* bare (001)-oriented monoclinic ZrO2 surface, ordered monolayer of the carboxylic acid C5H10O2 (R-COOH → RCOO* + H*, R = butyl, H* on a surface anion), 2.48 molecules per nm², 2 per cell: rev-vdW-DF2 (remark: not checked against measurements; the surface may rebuild to a lower form; includes a rearrangement of the surface) energy of reaction per attached molecule starting from the unfunctionalised substrate and the gas (negative if downhill) -2.70 eV, ΔE_rxn per unit area (vs uncoated surface + gas, negative if exothermic) -6.7 eV/nm²